Simulation summary

Q: What does r²SCAN give for oxygen interstitial near the heterointerface of an amorphous HfO2 film on amorphous In3GaZn2O8 (1.8 Å into the amorphous In3GaZn2O8 from interface 1, bonded to 1 Hf + 1 In + 1 O at charge +2, bonded to 2 Hf + 1 Zn at charge -2) (remark: one site in one model; one charge is only metastable; the glass itself may hold the carrier; its depth differs with its charge; the same calculation in HSE06 missed its lab check)?
A: The transition level above valence band of amorphous In3GaZn2O8 (+1/0) is -0.48 eV.

Task: estimate the TASK result for an O vacancy with 2 N in place of 2 O beside it near the interface of amorphous Al2O3 on amorphous In3GaZn2O8 (0.4 Å into the amorphous Al2O3 from interface 1) (remark: one site in one model; one charge is only metastable; the glass itself may hold the carrier; a broken-symmetry spin state; the same calculation in HSE06 missed its lab check).
Answer: transition level above valence band of amorphous In3GaZn2O8 (+2/+1) -0.04 eV